First-principles data

Within r2SCAN, the Mössbauer hyperfine parameters of 119Sn in monoclinic Sc6Pt5Sn in P2/m, No. 10 is found to have a tin isomer shift referenced to SnO2 or CaSnO3 of 1.84 mm/s, a Sn quadrupole splitting of 0.33 mm/s, an EFG Vzz (Sn) of -3.65 ×10²¹ V/m² and an asymmetry parameter of the electric field gradient at Sn of 0.78.
Within r2SCAN+rVV10, the Mössbauer hyperfine parameters of 119Sn in trigonal Rb3Mg2SnBr9 in P-3m1, No. 164 is found to have a tin isomer shift referenced to SnO2 or CaSnO3 of 4.24 mm/s, a Sn quadrupole splitting of 0.04 mm/s, an EFG Vzz (Sn) of -0.45 ×10²¹ V/m² and an asymmetry parameter of the electric field gradient at Sn of 0.00.
The 119Sn Mössbauer spectrum of CaMgAgSn2 in I-4m2 was studied in r2SCAN, where its tin isomer shift referenced to SnO2 or CaSnO3 equals 1.87 mm/s, its Sn quadrupole splitting equals 0.89 mm/s, its EFG Vzz (Sn) equals -9.92 ×10²¹ V/m² and its asymmetry parameter of the electric field gradient at Sn equals 0.70.
Within r2SCAN+rVV10, the 119Sn Mössbauer spectrum of SnI3Cl in P21 is found to have a tin isomer shift referenced to SnO2 or CaSnO3 of 1.42 mm/s, a Sn quadrupole splitting of -0.25 mm/s, an EFG Vzz (Sn) of 2.78 ×10²¹ V/m² and an asymmetry parameter of the electric field gradient at Sn of 0.72.
Within r2SCAN, the Mössbauer hyperfine parameters of 119Sn in tetragonal BaAuSnGe2 in I4mm, No. 107 is found to have a tin isomer shift referenced to SnO2 or CaSnO3 of 2.03 mm/s, a Sn quadrupole splitting of 0.48 mm/s, an EFG Vzz (Sn) of -5.74 ×10²¹ V/m² and an asymmetry parameter of the electric field gradient at Sn of 0.00.
Within r2SCAN, the Mössbauer hyperfine parameters of 119Sn in rhombohedral BaSn(IO3)6 in R3, No. 146 is found to have a tin isomer shift referenced to SnO2 or CaSnO3 of 0.00 mm/s, a Sn quadrupole splitting of 0.02 mm/s, an EFG Vzz (Sn) of -0.25 ×10²¹ V/m² and an asymmetry parameter of the electric field gradient at Sn of 0.00.
Within r2SCAN+rVV10, the Mössbauer hyperfine parameters of 119Sn in monoclinic PdSn2Cl6 in P21/c, No. 14 is found to have a tin isomer shift referenced to SnO2 or CaSnO3 of 4.09 mm/s, a Sn quadrupole splitting of 0.74 mm/s, an EFG Vzz (Sn) of -8.88 ×10²¹ V/m² and an asymmetry parameter of the electric field gradient at Sn of 0.15.
The Mössbauer hyperfine parameters of 119Sn in monoclinic Rb3SnBr7 in Cm, No. 8 was studied in r2SCAN+rVV10, where its tin isomer shift referenced to SnO2 or CaSnO3 equals 1.08 mm/s, its Sn quadrupole splitting equals -0.42 mm/s, its EFG Vzz (Sn) equals 5.02 ×10²¹ V/m² and its asymmetry parameter of the electric field gradient at Sn equals 0.00.